{"compound": "LaMoN3", "space_group": "C2/c, monoclinic", "method": "the RPA on two polymorphs", "change in the energy above the starting phase on going from DFT to RPA [meV/atom]": 0.0, "ΔE_RPA relative to the initial structure [meV/atom]": 0.0}
{"compound": "Mn2RuAl2Ge", "space_group": "P4/mmm", "system": "(110) surface", "method": "r2SCAN", "work function φ [eV]": 4.65}
{"compound": "PdAl2O4 (palladium aluminate)", "space_group": "C2/m, monoclinic", "method": "r2SCAN", "mass per unit volume [g/cc]": 5.38, "energy above the lowest-energy combination of other phases [meV/atom]": 121, "cohesive energy Ec [eV/atom]": 5.64}
{"compound": "Cr2Mn3", "space_group": "I4/mmm", "system": "double counting: fixed, bands: r2scan, kelvin: 600", "method": "r2SCAN+DMFT at 600 K with a fixed double counting, paramagnetic", "energy gap from paramagnetic DMFT [eV]": 0.0, "largest long-time local moment (z component, paramagnetic DMFT) [μB]": 1.21, "largest instantaneous local magnetic moment along one axis from DMFT [μB]": 2.36}
{"compound": "GeS2", "space_group": "Cmcm", "system": "(130) surface", "method": "r2SCAN", "surface formation energy [J/m2]": 0.04}
{"compound": "Cr8B", "space_group": "Cmcm, orthorhombic", "method": "r2SCAN", "largest local moment [μB]": 2.46, "μ_0M_s [T]": 0.00, "modulus of the electron spin polarization P(EF) [%]": 0.00}
{"compound": "Sr2LaSi", "space_group": "P21/c, monoclinic", "method": "r2SCAN", "average volume per atom [Å³ per atom]": 41.0}
{"compound": "Mn2Pt", "space_group": "I41/amd, tetragonal", "method": "r2SCAN", "mass per unit volume [g/cc]": 11.54, "energy above the lowest-energy combination of other phases [meV/atom]": 23, "cohesive energy Ec [eV/atom]": 4.60, "density of states at the Fermi level [per eV per atom]": 0.45}
{"compound": "YVCo3", "space_group": "Pmmn, orthorhombic", "method": "r2SCAN", "largest local moment [μB]": 1.81, "μ_0M_s [T]": 0.00, "modulus of the electron spin polarization P(EF) [%]": 0.00, "E(lowest non-FM order) − E(FM) [meV per magnetic atom]": -4}
{"compound": "AgPb3Se3Br", "space_group": "Pm-3m", "method": "r2SCAN+rVV10", "modulus of rigidity [GPa]": 19, "modulus of elasticity [GPa]": 51}
{"compound": "CuMn2F6", "space_group": "C2/m", "method": "r2SCAN+U", "theoretical band gap Eg [eV]": 0.53}
{"compound": "Ta2VBi", "space_group": "P4/nmm, tetragonal", "method": "r2SCAN+rVV10", "largest local moment [μB]": 0.91, "μ_0M_s [T]": 0.00, "modulus of the electron spin polarization P(EF) [%]": 0.00, "E(lowest non-FM order) − E(FM) [meV per magnetic atom]": -19}
{"compound": "TaMo2O6", "space_group": "Pna21", "method": "r2SCAN+U", "bulk modulus [GPa]": 212}
{"compound": "KRu3Mo2O14", "space_group": "R-3m, rhombohedral", "method": "r2SCAN+U", "mass per unit volume [g/cc]": 4.28, "energy above the lowest-energy combination of other phases [meV/atom]": 69, "density of states at the Fermi level [per eV per atom]": 0.09}
{"compound": "Cu3In2Ga3P2S6", "space_group": "I-43m, cubic", "method": "r2SCAN+rVV10", "mass per unit volume [g/cc]": 4.56, "energy above the lowest-energy combination of other phases [meV/atom]": 6, "cohesive energy Ec [eV/atom]": 3.89}
{"compound": "NbVO5", "space_group": "Pc, monoclinic", "method": "r2SCAN", "average volume per atom [Å³ per atom]": 11.8}